With r²SCAN, we obtain for a Ba_Cs center (next to 6 H) in Cs3H2Br [P-3m1] (1-in-12 replacement) a lattice constant a of 4.695 Å, a lattice constant c of 11.80 Å, a mean distance from the doped site to its 6 nearest neighbours of 2.787 Å and a change in volume per atom of -1.130 %.